Calculated properties

formula, space group, functional, remark, mean electron effective mass [m_e]
InAl4AsPSb3, Cm, r²SCAN, doubtful, 0.33